First-principles data

BSE on r2SCAN predicts that SnF4 (I4/mmm) (element: F, site: F2) has an energy of the first F K-edge peak below the conduction band minimum (BSE) of 2.6 eV and a X-ray linear dichroism (XLD) at the fluorine K edge of 5.39 Mb.